Crystal  Symmetry  System  Theory  Remark  Result
Cu2Al  -  (001) surface slab, ~8 Å slab cut parallel to {0001} of the hexagonal parent structure, with Sn occupying the outermost Al sites  HSE06 hybrid DFT  -  density of states within about 0.2 eV of the Fermi energy 0.279 states/eV per atom
(001) Mg6Pt5Ag surface  No. 10  13.7 Å thick  BLYP  -  workfunction 3.50 eV
Ca3La2  R-3m  neutral La-on-Ca antisite (next to 12 Ca), 35-atom cell, Ca-rich  MACE-MPA-0 (machine-learned potential)  -  ΔEf 0.27 eV
(110) RbKS surface  No. 62  10.6 Å thick  HSE06 hybrid DFT  -  computed band-gap energy 2.40 eV
Rb2Po3  No. 9  neutral rubidium vacancy (site 2 of 2), 30-atom supercell, Rb-rich conditions  HSE06 hybrid DFT  doubtful: it includes the strain energy of another functional's geometry  ΔEf 2.60 eV
SnZnCrSe4  No. 74  -  DFT (PBEsol)  -  density of states within about 0.4 eV of the Fermi energy 0.299 states/eV per atom; spin polarization P close to the Fermi level 10.56 %; maximum local spin moment 2.660 Bohr magnetons
HfTi2In  P4/mmm  neutral O interstitial, 32-atom cell  DFT (PBEsol)  -  density of states within about 0.4 eV of the Fermi energy 1.127 states/eV per atom
VNi14Ge  P4/mmm  neutral Ni vacancy (site 1 of 5), 32-atom cell  PBEsol+DMFT  -  maximum long-time d-shell magnetic moment in the paramagnetic phase 0.363 Bohr magnetons; max. instantaneous d moment 1.908 Bohr magnetons
(100) Cs2GeCl5Br surface  No. 107  14.7 Å thick  r2SCAN meta-GGA  -  ionization energy 7.01 eV
Ta3W2Ru  No. 123  -  r2SCAN meta-GGA  -  computed band-gap energy 0.00 eV
Sr2Cu4GeP3  P-4m2  neutral Sr vacancy, 40-atom cell  r2SCAN meta-GGA  -  average outward relaxation of the first-neighbor shell around the defect -0.066 Å; max. displacement of host atoms 0.155 Å
Pt7Ag6  No. 166  neutral silver vacancy (16-fold site), 52-atom supercell, Ag-rich conditions  PET-OMat-S (machine-learned potential)  -  ΔEf 0.91 eV
(001) LaAs2 surface  No. 14  20.3 Å thick  r2SCAN meta-GGA  -  computed band-gap energy 0.36 eV
chalcopyrite ZnGeAs2  -  silicon-on-zinc substitution, 1 out of 16  PET-OMat-S (machine-learned potential)  -  substitutional energy 1.14 eV
Sc2TiAs3  I4/mmm  (110) surface, 10.6 Å film  MVS  -  density of states within about 0.2 eV of the Fermi energy 0.382 states/eV per atom
CaLaPtSi  No. 6  -  r2SCAN meta-GGA  -  bulk elastic modulus 68 GPa
Mg2HfO4  No. 141  neutral magnesium on the hafnium site, periodic cell with 28 atoms  MS-B86bl  -  net spin magnetic moment per cell 1.998 Bohr magnetons; maximum local spin moment 0.373 Bohr magnetons
Ta3W3Mo  No. 160  vanadium-on-molybdenum substitution, 1 out of 4  r2SCAN+rVV10  -  substitutional energy 0.32 eV
(100) ScSeS surface  No. 4  11.0 Å thick  DFT (PBEsol)  doubtful: differences from other cells or methods may come from unequal k-meshes, smearings or other settings  surface energy per unit area 0.65 J m-2
Ti5Ir6Zn  Immm  -  r2SCAN meta-GGA  -  length of lattice vector a 4.148 Å; length of lattice vector b 6.816 Å; c-axis length 12.42 Å; density 13.79 g/cm3; mean nearest-neighbor separation 2.663 Å; minimum interatomic distance 2.643 Å
CsRbAuP  No. 38  neutral gold on the cesium site, 32-atom supercell, referenced to the pure elements  HSE06 hybrid DFT  doubtful: it includes the strain energy of another functional's geometry  ΔEf 0.31 eV
CrPdAu2  P4/mmm  neutral Au-on-Pd antisite, 32-atom cell  PBEsol+DMFT  -  maximum long-time d-shell magnetic moment in the paramagnetic phase 4.437 Bohr magnetons; max. instantaneous d moment 4.507 Bohr magnetons
Sr3Ca4Zn  No. 123  -  PET-MAD-S 1.6 (machine-learned potential)  -  isotropic shear modulus μ (Hill approximation) 10.79 GPa; polycrystalline Young's modulus (Hill) 26.33 GPa; C11 35.38 GPa; C12 -1.25 GPa; C13 11.09 GPa; C33 29.39 GPa
GdScGe  No. 139  -  MACE-MPA-0 (machine-learned potential)  -  formation enthalpy -0.75 eV/atom
AgAlS2  P3m1  C substituting for S (4-fold site), 1 in 18  r2SCAN+D3(BJ)-ATM  -  net spin magnetic moment per cell 2 Bohr magnetons; maximum local spin moment 0.702 Bohr magnetons
La6Ru2Zn  No. 12  aluminum-on-zinc substitution, 1 out of 4  DFT (PBEsol)  -  density of states within about 0.4 eV of the Fermi energy 0.976 states/eV per atom
(11-20) La2CuSi surface  No. 160  6.3 Å thick  HSE06 hybrid DFT  doubtful: it includes the strain energy of another functional's geometry  surface energy per unit area 0.95 J m-2
GaAlPSb  No. 115  neutral aluminum on the gallium site, 32-atom supercell, referenced to the pure elements  SevenNet-l3i5 (machine-learned potential)  -  ΔEf -0.26 eV
Nb3S4  No. 176  potassium-on-niobium substitution, 1 out of 12  DFT (PBEsol)  -  substitutional energy 2.85 eV
TlPbBr3  No. 63  -  DFT (PBEsol)  -  conduction-band effective mass 0.40 m_0
(100) NbV6Mo2 surface  No. 12  9.1 Å thick  GAM  -  workfunction 3.80 eV
Sc5Zn4Al  No. 123  -  r2SCAN+rVV10  -  density of states within about 0.2 eV of the Fermi energy 0.696 states/eV per atom